First-principles data

| formula | symmetry | case | method | remark | result | observed |
|---|---|---|---|---|---|---|
| Pb2Sn2HgS5 | #8 | biaxially strained by +0.5% in the (001) plane | PBEsol | - | harmonic mean of the directional hole effective masses 0.237 mₑ; ΔE vs. the undeformed cell 0.220 meV atom⁻¹; average in-plane stress (tensile positive) 0.325 GPa | - |
| C6H6O7 | #19 | at a pressure of 1 GPa | DD-r²SCANH | - | computed lowest direct bandgap 8.880 eV | - |
| Cr2NiIr5 | I4/mmm | - | PET-OMat-S (machine-learned potential) | without LO-TO splitting | highest Γ-point phonon frequency 233 cm⁻¹ | - |
| Mg6GeO8 | Fm-3m | - | rigid-ion Morse (force field) | - | VRH shear modulus G 86.12 GPa; polycrystalline Young's modulus (Hill) 216.2 GPa; elastic stiffness constant C11 242.8 GPa; elastic stiffness constant C12 99.43 GPa; elastic stiffness constant C44 97.33 GPa; νH 0.255 | - |
| ordered Hf0.75Ti0.25RhSi | #9 | - | PBEsol | - | N(E) within ~0.4 eV of EF 0.639 states/eV per atom; relative energy vs. Pm ordering 1.416 meV atom⁻¹ | - |
| CoIn4Cu5 | #156 | in the unit cell of CoAg4Cu5 | r²SCAN | - | reflectivity R(λ = 589 nm) 79.83 %; index of refraction n for 589 nm light 1.720; extinction coefficient at 589 nm 5.168; index of refraction n for 193 nm light 0.751; extinction coefficient at 193 nm 2.104 | - |
| rock-salt vanadium mononitride | - | - | GW (G0W0 from PBEsol) | - | computed bandgap energy 0.00 eV | band gap 0 eV (NaCl type, a metal, no gap) |
| TiTaCo3Ir | #160 | - | PBEsol | - | formation enthalpy -0.36 eV per atom | - |
| SnGe2C | P3m1 | - | r²SCAN+rVV10 | - | formation enthalpy 1.12 eV per atom | - |
| Ga4SbAs3 | P63mc | - | HSE06 | - | computed bandgap energy 0.91 eV | GaAs0.75Sb0.25 (alloy, F-43m): band gap 1.08 eV (film, 300 K, photoemission) |
| C4H8N2Te4 | #12 | - | HSE06+D3(BJ) | - | cell volume per atom 15.3 Å³ per atom | - |
| AgTlO2 | #166 | - | LDA | - | N(E) within ~0.2 eV of EF 0.257 states/eV per atom; average vF 2.280 10⁵ m/s | - |